Task: estimate the r²SCAN result for the 99Ru Mössbauer resonance in Ti2Nb5Ru (space group Pbam).
Answer: ruthenium isomer shift referenced to metallic ruthenium 0.02 mm/s, Mössbauer quadrupole coupling of ruthenium -0.56 mm/s, zz component of the Ru electric-field-gradient tensor in its principal axis system -7.23 ×10²¹ V/m² and EFG asymmetry parameter η at the Ru site 0.56

Q: What does r²SCAN give for the 99Ru Mössbauer resonance in TiRuRhIr (space group Pmmm)?
A: The ruthenium isomer shift referenced to metallic ruthenium is -0.05 mm/s, the Mössbauer quadrupole coupling of ruthenium is 0.05 mm/s, the zz component of the Ru electric-field-gradient tensor in its principal axis system is 0.65 ×10²¹ V/m² and the EFG asymmetry parameter η at the Ru site is 0.82.